compound	space group	system	theory	calculated band gap [eV]	measured
NbMo5PtAl	Pmm2, no. 25	-	optB88-vdW	0.00	-
ZnO	F-43m	-0.8% biaxial strain in the (110) plane	HSE	2.22	unstrained ZnO (zinc blende, F-43m): band gap 3.27 eV
Mg6SSe2Te3	Pm, no. 6	-	HSE	2.80	-
B4PAsSb2	R3m	-	mBJ	0.99	-
MgCd4Te5	R3m, no. 160	+2.25% uniaxial strain parallel to [1-100]	HSEsol+SOC	1.25	-
Ta2IrCo3	R-3m, no. 166	-	HSE	0.00	-
NaGeP	R3m, no. 160	-	r²SCANh+SOC	1.31	-
W2Mo2Si7Ge	I4mm, no. 107	at 1.5 GPa	r²SCAN+SOC	0.00	-
Pb5SSe4	I4/mmm, no. 139	-	HSEsol	0.67	-
L10 VPt	-	(001) biaxial strain, ε = -1%	HSE	0.00	-
ScSeF	P63/mmc	-	GW (G0W0@r²SCAN)	2.36	-
Ba2MgSb2	Cmc21	on the lattice of Ba2MgBi2	HSE	1.29	-